DFT results

Formula; Symmetry; System; Theory; Remark; Result
PdSe₂; Pbca; neutral Pd(Se), 24-atom cell; r2SCAN+rVV10; -; electronic DOS in a window of about ±0.4 eV centered on the Fermi energy 0.566 states/eV per atom
211 MAX phase Nb₂AlC; -; neutral Nbᵢ, 32-atom cell; DFT-PBE; -; electronic DOS in a window of about ±0.4 eV centered on the Fermi energy 0.394 states/eV per atom
TaTi₃Si₄; Pmmm; neutral v(Ta), 32-atom cell; LAK; -; electronic DOS in a window of about ±0.4 eV centered on the Fermi energy 0.531 states/eV per atom
ZrTi₃Si₄; Pm; -; DFT-PBE; doubtful: the average over energy may be far from the value at the Fermi level itself, and can even change the other way; electronic DOS in a window of about ±0.4 eV centered on the Fermi energy 0.408 states/eV per atom
Li2AuGe; F-43m; -; DFT-PBE; -; electronic DOS in a window of about ±0.4 eV centered on the Fermi energy 0.250 states/eV per atom
NbV; Pm3̄m; -; WC; -; "electronic DOS in a window of about ±0.4 eV centered on the Fermi energy 1.543 states/eV per atom; alloy formation energy referenced to the Im3̄m phases of vanadium and niobium 57.01 meV per atom"
ThRhSi₃; I4mm; -; r2SCAN+SOC; -; electronic DOS in a window of about ±0.4 eV centered on the Fermi energy 0.333 states/eV per atom
Ru₃Ir₅; Amm2; neutral Ru(Ir) (site 3 of 3), 32-atom cell; DFT-r2SCAN; -; electronic DOS in a window of about ±0.4 eV centered on the Fermi energy 0.977 states/eV per atom